Simulation summary

compound & space group & system & theory & remark & result \\
\hline
α-cristobalite SiO2(101) with 4.9 single silanols per nm², then modified (added HCl: 2.5 per nm²) & - & recoil ejection of H3O from the surface, kick along the outward normal to the group H3O as a whole, which has no covalent bonds to the surface and whose O lies 0.99 Å below the highest atom, 1.63 nm² cell at 0 K & r2SCAN molecular dynamics & not checked against measurements; may be off, as the trajectory didn't conserve energy well & estimated kinetic energy of outward center-of-mass motion of escaped OH$_{2}$(ClH) for a recoil of 1.678 eV 0.03 eV \\
monoclinic HfO$_{2}$ & P2$_{1}$/c & nearest-neighbor C$_{O}$–V$_{O}$ pair, first O site 4-coordinate by Hf, mean 2.20 Å, second O site 3-coordinate by Hf, mean 2.08 Å, spin-only moments 1 μB (charge +1) and 0 μB (charge 0) & r2SCAN & one charge is never the lowest (negative U); such values missed their lab check & PL FWHM (0 K, electron capture, initial charge +1) 0.48 eV \\